{"formula": "Hg3BrF", "sg": "Imm2", "xc": "r2SCAN+rVV10", "energy separation between the two highest valence bands [eV]": 1.21}
{"formula": "strontium magnesium hafnium sulfide Sr₂MgHfS₅", "sg": "Cmc2₁, orthorhombic", "xc": "r²SCAN", "energy separation between the two highest valence bands [eV]": 0.07}
{"formula": "cadmium zinc selenide CdZn₄Se₅", "sg": "P3m1, trigonal", "xc": "r²SCAN", "energy separation between the two highest valence bands [eV]": 0.00}
{"formula": "cesium potassium gallium arsenide Cs₂KGaAs₂", "sg": "Ibam, orthorhombic", "xc": "r2SCAN+rVV10", "energy separation between the two highest valence bands [eV]": 0.06}
{"formula": "NaTbSe2", "sg": "R-3m", "xc": "r2SCAN+rVV10", "energy separation between the two highest valence bands [eV]": 0.00}
{"formula": "silver cadmium tin selenide Ag₂CdSnSe₄", "sg": "I4̄2m, tetragonal", "xc": "r2SCAN+rVV10", "energy separation between the two highest valence bands [eV]": 0.00}
{"formula": "H2Se", "sg": "Pbcm", "xc": "r2SCAN+rVV10", "energy separation between the two highest valence bands [eV]": 0.00}
{"formula": "Rb2HgZn2Se4", "sg": "C2/m", "xc": "r2SCAN+rVV10", "energy separation between the two highest valence bands [eV]": 0.78}
{"formula": "ThS2", "sg": "Fm-3m", "xc": "r²SCAN", "energy separation between the two highest valence bands [eV]": 0.29}
{"formula": "wollastonite (CaSiO3)", "sg": "P-1", "xc": "r²SCAN", "energy separation between the two highest valence bands [eV]": 0.06}
{"formula": "C₁₂H₂₄Al₂F₁₂N₂₄Zn₃", "sg": "R3̄, rhombohedral", "xc": "r2SCAN+rVV10", "energy separation between the two highest valence bands [eV]": 0.02}
{"formula": "K4RaU3O12", "sg": "R-3m", "xc": "r²SCAN", "energy separation between the two highest valence bands [eV]": 0.00}
{"formula": "S₂O₆I₂F₂", "sg": "P2₁2₁2₁, orthorhombic", "xc": "r2SCAN+rVV10", "energy separation between the two highest valence bands [eV]": 0.00}
{"formula": "Na₅Dy₄Si₄O₁₆F", "sg": "I4̄, tetragonal", "xc": "r²SCAN", "energy separation between the two highest valence bands [eV]": 0.00}
{"formula": "NaYTeS", "sg": "R3m, rhombohedral", "xc": "r2SCAN+rVV10", "energy separation between the two highest valence bands [eV]": 0.00}
{"formula": "parakeldyshite (Na₂ZrSi₂O₇)", "sg": "P1̄, triclinic", "xc": "r²SCAN", "energy separation between the two highest valence bands [eV]": 0.07}
{"formula": "sodium yttrium chromium oxide NaYCr₂O₈", "sg": "I4̄m2, tetragonal", "xc": "r²SCAN", "energy separation between the two highest valence bands [eV]": 0.07}
{"formula": "cesium mercury titanium sulfide Cs₂HgTiS₄", "sg": "Fddd, orthorhombic", "xc": "r2SCAN+rVV10", "energy separation between the two highest valence bands [eV]": 0.00}
{"formula": "PtScTaO6", "sg": "P42nm", "xc": "r²SCAN", "energy separation between the two highest valence bands [eV]": 0.00}
{"formula": "rubidium strontium lanthanum bromide RbSrLaBr₆", "sg": "P3̄1c, trigonal", "xc": "r2SCAN+rVV10", "energy separation between the two highest valence bands [eV]": 0.00}
{"formula": "Cu2Ga2SeS3", "sg": "C2", "xc": "r²SCAN", "energy separation between the two highest valence bands [eV]": 0.07}
{"formula": "Ti2Ni2GaBi", "sg": "I-42d", "xc": "r²SCAN", "energy separation between the two highest valence bands [eV]": 0.00}
{"formula": "Rb5SrNbP4", "sg": "Cc", "xc": "r2SCAN+rVV10", "energy separation between the two highest valence bands [eV]": 0.05}
{"formula": "Ca2In2S5", "sg": "P-3m1", "xc": "r2SCAN+rVV10", "energy separation between the two highest valence bands [eV]": 0.00}